DFT results

loss of one Cl atom from adsorbed Al(CH3)Cl to the Co(0001) surface, leaving Al(CH3)* and Cl*; rev-vdW-DF2 (remark: this method puts whole depositions too far uphill); reaction energy relative to isolated adsorbed species, without coadsorbate interactions -0.27 eV
Si–O scission (cluster: Si(CH3)(OH)2-OSi(OH)3, model for: low-k OSG, etchant: H3PO4, solvent: water), 3 further explicit waters, etchant at 1 mol/L, a second alternative to the lowest path found, associative path; r²SCAN-D4/SMD//B3LYP-D4 (remark: this method missed its lab check); ΔG‡ at 25 °C (maximum rise in G from the reactants or any prior minimum) 88.0 kJ/mol
loss of one H atom from adsorbed HCO to the Ru(10-15) surface, leaving CO* and H*; optB88-vdW//rev-vdW-DF2 (remark: not checked against measurements); reaction energy relative to isolated adsorbed species, without coadsorbate interactions -0.72 eV
the gas-phase dissociative electron attachment e⁻ + Re(O)H → ReO⁻ + H; B2GP-PLYP-D3(BJ)//ωB97X-D3(BJ) (remark: not checked against measurements; a ground state's spin is unsure); E_th (thermochemical, 0 K) 1.78 eV
Mo3Al (Pm-3n), Mg on Al's site; DFT (PBEsol) (remark: not checked against measurements); relative formation energy of Mg (most stable site = 0) under extreme Mo-rich conditions, at which a native defect forms at no energy cost 0.00 eV; relative formation energy of Mg (most stable site = 0) under extreme Al-rich conditions, at which a native defect forms at no energy cost 0.79 eV; formation energy relative to the most stable Mg site, at the midpoint of the chemical potential range 0.00 eV
reaction CH3O* + NH3* → CH3OH* + NH2* on N-terminated ε-TaN(10-11); rev-vdW-DF2 (remark: this method missed its lab check); activation energy E_a (reference: reactants adsorbed separately) 1.31 eV
gas-phase DEA pathway from SO2(OH) to the fragment anion OH⁻ and its neutral counterpart SO2; B2GP-PLYP-D3(BJ)//ωB97X-D3(BJ) (remark: not checked against measurements); E_th (thermochemical, 0 K) -0.65 eV
amorphous SiO2 with 4.1 OH/nm², reaction O-H* + MoOF4 → O-MoOF3* + HF at a full inhibitor layer of acetic acid (bound by AcOH + OH* → C2H3O2* + H2O; 3.4 per nm²), 1.45 nm² cell, gas at 10 Pa; transition-state theory on ωB97M-V//r²SCAN+rVV10 (remark: not checked against measurements; one patch of a glass that a learned potential made; the slab has a lower form; with estimated vibrations); log10(net TOF / s⁻¹) at 250 °C, without competing reactions -8.3; log10(net TOF / s⁻¹) at 400 °C, without competing reactions -6.6; log10(net TOF / s⁻¹) at 550 °C, without competing reactions -5.5
Pb2ZrTiO6 (R3m), Al on Pb's site, on the 3a site with 9 O neighbours at a mean 2.77 Å; DFT (r2SCAN); Bader charge of the Al atom in charge state +1 2.55 e
V_O near the SiO2/GaN interface on the polar faces of GaN, 4.8 Å into the amorphous SiO2 from interface 2, the N face, (000-1), of GaN against SiO2, at a site bonded to 2 Si, Fermi level at the VBM of GaN, against O2 molecules; HISS (remark: one site in one model; not checked against measurements); formation energy of the defect with charge q = +1 4.40 eV; formation energy of the defect with charge q = 0 5.78 eV
Sn(NMe2)4 adsorbed on Mo(110), with half a layer of O in threefold hollows (2×1), coverage 0.89 per nm², intact; vdW-DF2; shortest bond from adsorbate N to surface Mo 2.41 Å
alpha-aluminium oxide, P_{Al}, charge -2, P relaxed off the site; DFT (PBEsol); length of each of the 3 shortest P–O contacts, counting neighbors of P and of its unrelaxed position 1.93 Å; P–O stretching force constant for the 3 nearest O atoms among the neighbors of P and of its initial site 2.9 eV/Å²; d(P–O) for the 4th–6th nearest O atoms among those neighbouring P or its original site 2.79 Å; radial force constant for the 4th to 6th shortest P–O contacts (counting O atoms neighbouring P or its unrelaxed site) 1.2 eV/Å²
amorphous In-Ga oxide (In:Ga = 1:1), Ga atom (neighbours O at 1.86, 1.87 and 1.87 Å; nearest metal Ga at 2.80 Å; 1.91 Å from the defect) with the most spin in its sphere at an O vacancy (charge +1; the missing O was bonded to 1 In and 2 Ga; nearest metals Ga at 1.9 Å, Ga at 2.0 Å, In at 2.5 Å, In at 2.9 Å and Ga at 3.2 Å); DFT (r2SCAN) (remark: not checked against measurements; a learned potential made the glass; it may ionize in a larger cell; this method's Ga and In couplings were 30 to 70% too small in two measured radicals; the isotropic part lacks core polarization; this form is never the stable one in HSE06); isotropic component of the ⁶⁹Ga hyperfine coupling tensor 1320 MHz; gallium-69 principal hyperfine value of least magnitude 1260 MHz; gallium-69 principal hyperfine parameter A of intermediate magnitude 1268 MHz; largest-magnitude principal component of the gallium-69 hyperfine interaction 1431 MHz
copper (No. 225), interstitial carbon atom paired with a substitutional phosphorus atom on the copper site, 108-site supercell; PBEsol on rescaled r²SCAN geometries (remark: not checked against measurements; only an order of magnitude, with no vibrational entropy); log₁₀ K_eq for the pairing reaction X + Y ⇌ XY at 100 °C (dilute limit, concentrations normalized per host atom) 4.4; log₁₀ K_eq for the pairing reaction X + Y ⇌ XY at 400 °C (dilute limit, concentrations normalized per host atom) 2.8
AlN(10-10) slab with each top Al terminated by a single NH2 and each top N by a single H, F atom (no bond to the surface; accepting 3 H bonds from N) of reacted HF (split into F (with no bond to the surface) and H (on N)), coverage 1.08 per nm²; r²SCAN on r²SCAN+rVV10 geometries (remark: other products may be lower); ground-state Bader charge of F -0.83 e; QTAIM charge of F in the presence of the core hole, including the hole's charge -0.02 e; increase in the adsorbate's Bader electron population with the core hole (an overestimate of the charge transfer) 0.20
gallium(III) nitride, Co_{i}, charge +1, spin 1, about C3v symmetry, nucleus: N with 4 Ga at 1.96 to 2.00 Å, 2.41 Å from the atom with the most spin, mean of 3 alike; hybrid DFT (HSE06); ¹⁴N A-tensor eigenvalue of smallest magnitude 7.92 MHz; nitrogen-14 hyperfine interaction tensor eigenvalue with the middle absolute value 7.96 MHz; principal ¹⁴N hyperfine coupling constant of largest magnitude 11.4 MHz; core spin-polarisation contribution to the ¹⁴N Fermi contact term -0.66 MHz